First-principles data

hexagonal Mo<sub>3</sub>RuSi<sub>4</sub> (space group P-6m2, no. 187)
functional: PBE
remark: doubtful: it includes the strain energy of another functional's geometry
formation energy referenced to the P-6m2 phases of RuSi and MoSi: -34.96 meV atom⁻¹

hexagonal MoRu<sub>3</sub>Si<sub>4</sub> (space group P-6m2, no. 187)
functional: PBE
remark: doubtful: it includes the strain energy of another functional's geometry
formation energy referenced to the P-6m2 phases of RuSi and MoSi: -16.55 meV atom⁻¹